G0W0@HSE06 with spin-orbit coupling gives tetragonal YAsO in P4/nmm a G0W0 class margin of 0.84 eV. G0W0@HSE06 with spin-orbit coupling predicts that tetragonal YAsSe in P4/nmm has a G0W0 class margin of 1.67 eV. G0W0's levels and their symmetry (from r2SCAN, with HSE06's spin-orbit coupling) gives tetragonal AgCd2AlS4 in I-42m (start: r²SCAN) a G0W0 class margin of 2.77 eV and an E_inv (G0W0, negative for inverted bands) of 2.77 eV. G0W0@HSE06 with spin-orbit coupling predicts that rhombohedral Sb2Te3 in R-3m (start: HSE06) has a G0W0 class margin of 0.15 eV and an E_inv (G0W0, negative for inverted bands) of -0.15 eV.